First-principles data

optB88-vdW//rev-vdW-DF2 predicts that the reaction W((CH3)3CN)2(N(CH3)2)2(g) + 12 O3(g) → W(s) + 12 CO(g) + 15 H2(g) + 2 N2(g) + 12 O2(g) (remark: this method missed its lab check, putting depositions too far uphill) has an electronic reaction energy of -19.99 eV, a reaction free energy with each gas at 1 bar (200 °C) of -42.24 eV, a reaction free energy with each gas at 1 bar (300 °C) of -46.13 eV and a reaction free energy with each gas at 1 bar (400 °C) of -50.02 eV.
r²SCAN+rVV10//rev-vdW-DF2 predicts that the reaction Ru(CH3)Cp(CO)2(g) + 8 CH3CH(CH3)OH(g) → Ru(s) + 8 CH3C(CH3)O(g) + 2 CO(g) + 6 CH4(g) (remark: this method missed its lab check, putting depositions too far uphill) has an electronic reaction energy of 1.19 eV, a reaction free energy with each gas at 1 bar (200 °C) of -5.12 eV, a reaction free energy with each gas at 1 bar (300 °C) of -6.25 eV and a reaction free energy with each gas at 1 bar (400 °C) of -7.38 eV.
RPBE//rev-vdW-DF2 gives the reaction Hf(N(CH3)2)3Cp(g) + SiHCl3(g) → HfSi(s) + 7/2 C2H4(g) + 3 HCN(g) + CH4(g) + 3 HCl(g) (remark: this method missed its lab check, putting depositions too far uphill) an electronic reaction energy of 7.27 eV, a reaction free energy with each gas at 1 bar (200 °C) of 0.42 eV, a reaction free energy with each gas at 1 bar (300 °C) of -0.84 eV and a reaction free energy with each gas at 1 bar (400 °C) of -2.10 eV.
rev-vdW-DF2 gives the reaction 1/4 [CuCl]4(g) + 1/4 B2H6(g) → Cu(s) + 1/2 BHCl2(g) + 1/2 H2(g) (remark: this method missed its lab check, putting depositions too far uphill) an electronic reaction energy of -0.51 eV, a reaction free energy with each gas at 1 bar (200 °C) of -0.82 eV, a reaction free energy with each gas at 1 bar (300 °C) of -0.87 eV and a reaction free energy with each gas at 1 bar (400 °C) of -0.93 eV.
rev-vdW-DF2 predicts that the reaction MoH2Cp2(g) + NH3(g) → MoN(s) + 25/6 C2H2(g) + 5/3 CH4(g) (remark: this method missed its lab check, putting depositions too far uphill) has an electronic reaction energy of 6.68 eV, a reaction free energy with each gas at 1 bar (200 °C) of 3.30 eV, a reaction free energy with each gas at 1 bar (300 °C) of 2.67 eV and a reaction free energy with each gas at 1 bar (400 °C) of 2.03 eV.
r²SCAN+rVV10//rev-vdW-DF2 predicts that the reaction 5 Ti(C₆H₆)₂(g) + 3 SiH₄(g) -> Ti₅Si₃(s) + 10 C₆H₆(g) + 6 H₂(g), per formula unit of Ti₅Si₃ (remark: this method missed its lab check, putting depositions too far uphill) has an electronic reaction energy of -6.07 eV, a reaction free energy with each gas at 1 bar (200 °C) of -10.83 eV, a reaction free energy with each gas at 1 bar (300 °C) of -11.80 eV and a reaction free energy with each gas at 1 bar (400 °C) of -12.78 eV.
RPBE//rev-vdW-DF2 predicts that the reaction 2 Ni(CH2CHCH2)Cp(g) + 7 [Al(CH3)2Cl]2(g) + 17/2 H2(g) → Ni2Al3(s) + 2 Al(CH2CHCH2)(CH3)2(g) + 2 AlCp(g) + 7 Al(CH3)Cl2(g) + 17 CH4(g) (remark: this method missed its lab check, putting depositions too far uphill) has an electronic reaction energy of -6.64 eV, a reaction free energy with each gas at 1 bar (200 °C) of -12.45 eV, a reaction free energy with each gas at 1 bar (300 °C) of -13.83 eV and a reaction free energy with each gas at 1 bar (400 °C) of -15.14 eV.